Simulation summary

Formula; Functional; Remark; Rate per path of descending the step by a hop (25 °C) [s⁻¹]; Rate per path of descending the step by a hop (100 °C) [s⁻¹]; Rate per path of descending the step by a hop (250 °C) [s⁻¹]; Rate per path of descending the step by a hop (400 °C) [s⁻¹]
single Au adatom at a triangular-microfacet step edge (B step) on the (111) face of Cu; transition-state theory on r2SCAN+rVV10; this method missed its lab check on barriers; 37000; 1.2e+06; 6.5e+07; 5.9e+08